According to r2SCAN+D3(BJ)-ATM, a neutral missing Al atom (V_Al) in C15 Al2Y (48-atom supercell, Y-rich conditions) has a ΔEf of 1.49 eV.
According to GGA-PBE, a neutral missing C atom (V_C) (site 1 of 6) in PbSi5C6 (space group P3m1, No. 156) (periodic cell with 36 atoms) (remark: doubtful: the moment doesn't fit the electron count, so bands are partly filled on this k-mesh) has a total spin moment ms of the cell of 0.560 Bohr magnetons and a maximum site-projected spin moment of 0.072 Bohr magnetons.
According to GGA-PBE, Sc2Co (space group I4/mcm) has a density of states within about 0.2 eV of the Fermi energy of 1.237 states/eV per atom.
According to SevenNet-l3i5 (machine-learned potential), full-Heusler AlMn2V has a cell volume per atom of 12.3 Å3/atom.